Calculated properties

| Formula | Space group | Case | Theory | Remark | Result | observed |
|---|---|---|---|---|---|---|
| Hf4RuRh3 | I4/mmm | (100) surface, 4.5 Å film | GGA-PBEsol | - | work function 4.0 eV | - |
| Ba4Au3 | R-3m | (10-11) surface, 9.4 Å film | HSE | doubtful: it includes the strain energy of another functional's geometry | surface energy 0.4 J/m² | - |
| tetragonal VNa$_{2}$KO$_{4}$ | I$\bar{4}$2m | Ba-on-Na substitution (Ba$_{Na}$), 1 in 8 | r²SCAN | - | net spin moment of the cell 1 μB; largest spin moment on one atom 0.202 μB | - |
| tetragonal SnZn$_{4}$Cu$_{5}$ | P4/mmm | - | r²SCAN | doubtful: the k-mesh, or the interpolation on it, may be too coarse | lattice constant a 3.021 Å; lattice constant c 14.88 Å | - |
| tetragonal FeCaPN(100) surface | P4/nmm | 3.6 Å film | r2SCAN+SOC | - | density of states within about 0.2 eV of the Fermi level 0.331 states/eV per atom; largest spin moment on one atom 2.182 μB; largest orbital moment on one atom, in size 0.047 μB | - |
| rhombohedral Zn$_{8}$AuMg$_{3}$ | R3m | Ga-on-Zn substitution (GaZn) (site 2 of 4), 12.5% Ga | TM | - | density of states within about 0.4 eV of the Fermi level 0.249 states/eV per atom | - |
| Zr2RhAu6 | C2/m | (001) surface, 18.7 Å film | PET-OMat-S (machine-learned potential) | - | surface energy 1.4 J/m² | - |
| orthorhombic Nb$_{2}$TiZrGe$_{2}$ | Fmm2 | - | DFT-LDA | - | density of states within about 0.4 eV of the Fermi level 0.575 states/eV per atom | - |
| orthorhombic GaAlSbAs | Cmmm | - | mTASK | - | electron effective mass 0.11 electron masses | - |
| Bi5SbS3Te6 | Cm | sheet, 1 layer | HISS+SOC | - | calculated band gap 0.6 eV | - |
| Mn6FeCo5 | Immm | - | GGA-PBEsol | - | calculated band gap 0.0 eV | - |
| Cd2Hg2STe3 | Cm | - | HSE | - | calculated widest gap near the Fermi level 0.391 eV; calculated gap between filled and empty levels 0.391 eV | - |
| rhombohedral WVNb$_{2}$C$_{3}$ | R3m | neutral C vacancy (Vac$_{C}$) (site 3 of 3), 28-atom cell, from the pure elements | GGA-PBEsol | - | formation energy 2.6 eV | - |
| monoclinic ZrMgLiNaSe$_{4}$ | P2/m | - | MACE-MPA-0 (machine-learned potential) | - | shear modulus (Hill average) 23.54 GPa; Young's modulus (Hill average) 59.62 GPa; highest zone-centre vibration of the computed cell 268.4 cm⁻¹; energy of mixing from Na2MgZrSe4 and Li2MgZrSe4 in the P2/m structure 16.17 meV/atom; Poisson's ratio (Hill average) 0.267; longitudinal speed of sound in a polycrystal 4.158 km/s | - |
| orthorhombic Sn$_{2}$SrTe$_{3}$ | Pmc2$_{1}$ | neutral Te-on-Sn antisite (TeSn) (6-fold site), 24-atom cell | HSE | - | calculated widest gap near the Fermi level 0.400 eV; calculated gap between filled and empty levels 0.400 eV; net spin moment of the cell 2 μB; largest spin moment on one atom 0.634 μB | - |
| monoclinic WSrO$_{4}$ | C2/c | Sc-on-Sr substitution (ScSr), 1 in 4 | r²SCAN | - | substitution energy 1.9 eV | - |
| cubic IrMnHf$_{2}$ | Fm$\bar{3}$m | neutral Hf vacancy (VHf), 32-atom cell, from the pure elements | MS-B86bl | doubtful: it includes the strain energy of another functional's geometry | formation energy 4.6 eV | - |
| Ga4AlP5 | R3m | (11-20) surface, 5.8 Å film | GGA-PBEsol | - | electron affinity 5.1 eV | - |
| Cu2InBi2Se2O4 | I4/mmm | Fe substituting for Bi, 1 in 8 | HSE | - | density of states within about 0.4 eV of the Fermi level 0.162 states/eV per atom; spin polarisation near the Fermi level -0.12 %; net spin moment of the cell 3.016 μB; largest spin moment on one atom 2.693 μB | - |
| monoclinic Mo$_{8}$Ta$_{3}$ | C2/m | - | PET-MAD-S 1.6 (machine-learned potential) | - | volume 16 Å³ per atom | - |
| orthorhombic PdNa$_{2}$S$_{2}$ | Cmc2$_{1}$ | Ca-on-Na substitution (CaNa) (7-fold site), 1 in 12 | r2SCAN+SOC | - | substitution energy -1.3 eV | - |
| tetragonal Rh$_{4}$NbHf$_{5}$(110) surface | P4/mmm | 9.3 Å film | GGA-PBEsol | - | surface energy 1.9 J/m² | - |
| cubic Laves phase Al$_{2}$U | - | Sr-on-U substitution (SrU), 1 in 8 | DFT-LDA | doubtful: it includes the strain energy of another functional's geometry | substitution energy 0.1 eV | - |
| orthorhombic SnO$_{2}$(100) surface | Pnma | 9.2 Å film | r²SCAN | - | calculated smallest direct gap 1.315 eV | bulk SnO2 (rutile, P42/mnm): band gap = 3.59 eV (direct forbidden) |